DFT results

| Formula | Symmetry | System | Method | Result |
|---|---|---|---|---|
| NbIn3O4 | Imm2 | - | AM05 | theoretical smallest valence-to-conduction band gap at the same k-point 1.848 eV |
| HfCdNa2Se2Te2 | Fmm2 | - | DFT-HSE06 | theoretical smallest valence-to-conduction band gap at the same k-point 1.950 eV |
| KAsF6 | R-3 | -1.5% uniaxial strain parallel to [0001] | GLLB-SC | theoretical smallest valence-to-conduction band gap at the same k-point 9.465 eV |
| LuGeNO2 | Imma | - | DFT-HSE06 | theoretical smallest valence-to-conduction band gap at the same k-point 2.950 eV; hole conductivity effective mass (directional harmonic mean) 0.704 m_0 |
| Ca2SbI | R-3m | on the lattice of Pb2SbI | M11 | theoretical smallest valence-to-conduction band gap at the same k-point 6.075 eV |
| ZrGeO4 | I41/a | +0.8% biaxial strain in the (100) plane | DFT-HSE06 | theoretical smallest valence-to-conduction band gap at the same k-point 5.949 eV; total energy per atom referenced to zero strain 1.579 meV atom⁻¹; mean in-plane normal stress in the tension-positive convention 3.000 GPa |
| HgMgAg2F6 | R-3 | - | GW (G₀W₀@PBEsol) | theoretical smallest valence-to-conduction band gap at the same k-point 3.395 eV |
| AgCdIrH6 | F-43m | on the lattice of NaCdIrH6 | DSH | theoretical smallest valence-to-conduction band gap at the same k-point 4.918 eV |